First-principles data

* interphase-boundary diffusion of Ag along coincidence-matched Cu(111)/O-terminated α-quartz SiO2(0001), near-coincidence 4:1 cell, rotated through 0°, SiO2 layer under 2.8% and 2.8% in-plane strain: r2SCAN (remark: this method missed its lab check; an idealized interface) segregation energy from its most stable site in bulk Cu (negative if bound) -0.36 eV
* F diffusion along the coincidence interface of Cu(111) with bcc Ta(110), heterointerface cell of 14:10 surface cells at 10.2°, Ta lattice strained to fit by 3.1% and -2.7%: r2SCAN (remark: this method missed its lab check; an idealized interface) segregation energy from its most stable site in bulk Cu (negative if bound) -1.65 eV
* H diffusion along the coincidence interface of Cu(111) with N-terminated wurtzite AlN(000-1), near-coincidence 13:9 cell, rotated through 13.9°, AlN layer under -2.2% and -2.2% in-plane strain: r2SCAN (remark: this method missed its lab check; an idealized interface; some host atoms leave their sites in the lowest form; the cell's two interfaces act on each other across the thin layer) segregation energy from its most stable site in bulk Cu (negative if bound) -1.05 eV
* diffusion of Au in the plane of the coincidence interface of Cu(111) with Si-terminated 3C-SiC(111), near-coincidence 13:9 cell, rotated through 13.9°, SiC layer under -1.4% and -1.4% in-plane strain: r2SCAN (remark: this method missed its lab check; an idealized interface) segregation energy from its most stable site in bulk Cu (negative if bound) -0.40 eV
* nitrogen grain-boundary diffusion along the CSL Σ5 (210)[001] symmetric tilt boundary in face-centred cubic copper: r2SCAN (remark: this method missed its lab check) segregation energy from its most stable site in bulk Cu (negative if bound) -0.78 eV
* Cl diffusion along the coincidence interface of Cu(001) with TiN(001), near-coincidence 13:9 cell, rotated through 33.7°, TiN layer under 1.5% and 1.5% in-plane strain: r2SCAN (remark: this method missed its lab check; an idealized interface) segregation energy from its most stable site in bulk Cu (negative if bound) -1.94 eV